Calculated properties

r²SCAN+rVV10 predicts that a shorted capacitor of wurtzite Al0.67Sc0.33N (0001) between Mo(110) electrodes (8 cation planes thick, ordered alloy with zigzag chains of the rarer cation, bcc Mo strained to fit the film, single domain, with 1/3 O added for each outermost cation at its top interface, polarized away from the top interface, planes counted from the interface that the polarization points away from) (remark: not checked against measurements; an interface reacted) has a mean cation Bader charge in cation plane 7 of 2.22 e and a mean cation Bader charge in cation plane 8 of 2.04 e.
r²SCAN+rVV10 gives a wurtzite-type Al0.67Sc0.33N(0001) capacitor with Ti-terminated TiN(111) electrodes at zero bias (8 cation planes thick, ordered alloy with zigzag chains of the rarer cation, rock-salt TiN strained to fit the film, abrupt single-domain model, with Mo in place of the metal of the electrode's first plane at its top interface, polarized away from the top interface, planes counted from the interface that the polarization points away from) (remark: not checked against measurements; the electrode is strained by up to 5.6%; an electrode reconstructed) a mean cation Bader charge in cation plane 7 of 2.22 e and a mean cation Bader charge in cation plane 8 of 1.72 e.
r²SCAN+rVV10 predicts that the short-circuited Pt/o-Hf0.5Zr0.5O2/Pt heterostructure (polar Pca2_1 phase, all layers (111)-oriented) (tFE = 10 cation layers, ordered cations, fcc-Pt strained to the FE lattice, abrupt monodomain model, P vs. cubic fluorite, layer 1 at the interface P points away from) (remark: not checked against measurements; an electrode reconstructed) has a mean cation Bader charge in cation plane 7 of 2.67 e, a mean cation Bader charge in cation plane 8 of 2.67 e, a mean cation Bader charge in cation plane 9 of 2.67 e and a mean cation Bader charge in cation plane 10 of 2.58 e.
r²SCAN+rVV10 predicts that a short-circuited Mo(110)/Hf0.5Zr0.5O2(001)/Mo(110) capacitor with a polar Pca2_1 film (8 cation monolayers, chemically ordered alloy, epitaxially strained bcc Mo, ideal abrupt monodomain, nonpolar reference cubic fluorite, P up from the bottom to the top electrode, single interstitial H between cation planes 7 and 8 (from the bottom), one per 79 Å² of cell area, charge-neutral, planes counted from the interface P points away from (the bottom)) (remark: not checked against measurements) has a mean cation Bader charge in cation plane 7 of 2.65 e and a mean cation Bader charge in cation plane 8 of 2.31 e.
r²SCAN+rVV10 gives a wurtzite-type AlN(0001) capacitor with Ti-terminated TiN(111) electrodes at zero bias (8 cation planes thick, rock-salt TiN strained to fit the film, abrupt single-domain model, with 1 N added for each outermost cation at its top interface, polarized toward the top interface, planes counted from the interface that the polarization points away from) (remark: not checked against measurements) a mean cation Bader charge in cation plane 7 of 2.40 e and a mean cation Bader charge in cation plane 8 of 2.40 e.
r²SCAN+rVV10 predicts that a shorted FeCAP made of (001)-oriented Pca21 Hf0.5Zr0.5O2 and (111)-oriented, nitrogen-terminated TiN electrodes (8 cation planes thick, ordered alloy, rock-salt TiN strained to fit the film, abrupt single-domain model, polarization counted from cubic fluorite, with 1/2 O added and 1/2 H added for each outermost cation at its top interface, polarized toward the top interface, planes counted from the interface that the polarization points away from) (remark: not checked against measurements; an electrode reconstructed) has a mean cation Bader charge in cation plane 7 of 2.67 e and a mean cation Bader charge in cation plane 8 of 2.63 e.
r²SCAN+rVV10 gives the WSi2(110)/w-AlN(0001)/WSi2(110) heterostructure under short-circuit boundary conditions (8 cation planes thick, tetragonal WSi2 strained to fit the film, abrupt single-domain model, polarized from bottom to top, with one N moved from the film's outermost layer into the electrode at the top interface, one per 75 Å², neutral cell, planes counted from the interface that the polarization points away from) (remark: not checked against measurements; an electrode reconstructed) a mean cation Bader charge in cation plane 7 of 2.32 e and a mean cation Bader charge in cation plane 8 of 2.11 e.
r²SCAN+rVV10 predicts that a shorted capacitor of wurtzite Ga0.67Sc0.33N (0001) between Mo(110) electrodes (8 cation planes thick, ordered alloy with zigzag chains of the rarer cation, bcc Mo strained to fit the film, single domain, planes counted from the interface that the polarization points away from) (remark: not checked against measurements; the electrode is strained by up to 5.2%; an interface reacted) has a mean cation Bader charge in cation plane 7 of 1.55 e and a mean cation Bader charge in cation plane 8 of 1.14 e.
r²SCAN+rVV10 gives FE PbZr0.5Ti0.5O3 (tetragonal, P4mm, (001) orientation) contacted on both sides by TiC(001) electrodes shorted together (17 cation planes thick, ending in (Zr,Ti)O2, ordered alloy, rock-salt TiC strained to fit the film, abrupt single-domain model, planes counted from the interface that the polarization points away from) (remark: not checked against measurements; the electrode is strained by up to 7.7%) a mean cation Bader charge in cation plane 7 of 2.46 e, a mean cation Bader charge in cation plane 8 of 1.40 e, a mean cation Bader charge in cation plane 9 of 2.46 e, a mean cation Bader charge in cation plane 10 of 1.40 e, a mean cation Bader charge in cation plane 11 of 2.46 e and a mean cation Bader charge in cation plane 12 of 1.40 e.
r²SCAN+rVV10 gives a shorted FeCAP made of (001)-oriented Pca21 Hf0.5Zr0.5O2 and (100)-oriented, oxygen-terminated RuO2 electrodes (8 cation planes thick, ordered alloy, rutile RuO2 strained to fit the film, abrupt single-domain model, polarization counted from cubic fluorite, with 1/2 O added for each outermost cation at its top interface, polarized toward the top interface, planes counted from the interface that the polarization points away from) (remark: not checked against measurements) a mean cation Bader charge in cation plane 7 of 2.66 e and a mean cation Bader charge in cation plane 8 of 2.64 e.
r²SCAN+rVV10 predicts that a short-circuited Pt(111)/wurtzite AlN(0001)/Pt(111) capacitor (8 cation planes thick, fcc Pt strained to fit the film, abrupt single-domain model, with 1/3 N removed and 1/3 O added for each outermost cation at its top interface, polarized away from the top interface, planes counted from the interface that the polarization points away from) (remark: not checked against measurements; an electrode reconstructed) has a mean cation Bader charge in cation plane 7 of 2.40 e and a mean cation Bader charge in cation plane 8 of 2.35 e.